RPBE on rescaled r2SCAN geometries gives P trapped at a vacancy of Os in OsAl (Pm-3m) (remark: not checked against measurements) a log₁₀ cv for 50% P trapping at 100 °C (cv in vacancies per host atom) of -60.5, a log₁₀ cv for 50% P trapping at 400 °C (cv in vacancies per host atom) of -34.2 and a log₁₀ cv for 50% P trapping at 800 °C (cv in vacancies per host atom) of -22.0.